DFT results

Bi₅CoFe₄O₁₅ (space group #1) by r2SCAN+U -> K_0 77 GPa
RbZn4P3 (space group P4/mmm) by strained cells' stresses (r2SCAN+rVV10) -> longitudinal elastic constant supplied to AMSET 83 GPa
KRuF₆ (space group #166) by DFT-r2SCAN -> shear elastic modulus 10 GPa, Young's modulus 26 GPa
Hf₂CuGe₂(100) surface (space group #12) by DFT-r2SCAN -> surface energy 1.67 J m-2
KI₃ (space group #62) by DFT-HSE06 -> theoretical E_g^dir 2.71 eV
ordered Mg₀.₂₅Hg₀.₅Cd₀.₂₅Se (space group #121) by DFT-HSE06 -> magnetic moment per atom 0.00 Bohr magnetons per atom
beta-AgGaO₂ by r2SCAN+rVV10 -> formation energy -1.36 eV per atom
Gd₂Co₅B₄ (space group #69) by DFT-r2SCAN (remark: the magnetic order is undecided) -> max. atomic moment 7.06 Bohr magnetons, J_s 1.27 T, unsigned degree of spin polarisation at E_F 25 %, energy of the lowest non-ferromagnetic order relative to the ferromagnetic state -1 meV per magnetic atom